{"compound": "initially bare amorphous InGaZnO4, after replacing 3.4 O per nm² by 2 F each", "system": "removal of one surface atom as GaF3(g), 1.16 nm² cell", "method": "r2SCAN+rVV10", "remark": "not checked against measurements; a rebuilt layer, which a real surface needn't reach; an upper bound; one patch of a glass that a learned potential made", "minimum removal energy over the sites sampled, any ligands coming from the surface [eV]": 5.31}